Computed values

Rb2PtTe2 [Immm], temperature: 300, bands: hse06, carriers: holes, doping: 19 by strained cells' levels (r2SCAN, without spin-orbit coupling) => valence-band deformation potential 1.0 eV